DFT results

- SiF* dissociation to F* and Si* on the Ru(0001) surface: harmonic transition-state theory on optB88-vdW//rev-vdW-DF2 (remark: the same calculation in rev-vdW-DF2 missed its lab check on barriers) log10 of the forward rate constant in s⁻¹ (200 °C) -4.7, log10 of the forward rate constant in s⁻¹ (300 °C) -1.6, log10 of the forward rate constant in s⁻¹ (400 °C) 0.6, log10 of the backward rate constant in s⁻¹ (300 °C, per site at unit coverages) 9.1
- reaction step from MoF₆* and AlH₃* to MoF₅* and AlH₃F* on the Mo(110) facet: harmonic transition-state theory on r2SCAN+rVV10//rev-vdW-DF2 (remark: the same calculation in rev-vdW-DF2 missed its lab check on barriers; an adsorbed state has a lower form, perhaps behind a barrier; only an estimate, as no saddle converged; a reactant or product has no intact minimum; further bonds break past the saddle) log10 of the forward rate constant in s⁻¹ (200 °C, per site at unit coverages) -1.9, log10 of the forward rate constant in s⁻¹ (300 °C, per site at unit coverages) 0.6, log10 of the forward rate constant in s⁻¹ (400 °C, per site at unit coverages) 2.4